Simulation summary

RbYS2 [P6_3/mmc], +2.25% (10-10) biaxial strain; GGA-PBEsol; lowest optical phonon at the zone centre (negative if imaginary): 42.32 cm⁻¹
NiCuAl [Imm2]; PET-OMat-S (machine-learned potential); lowest optical phonon at the zone centre (negative if imaginary): 176.7 cm⁻¹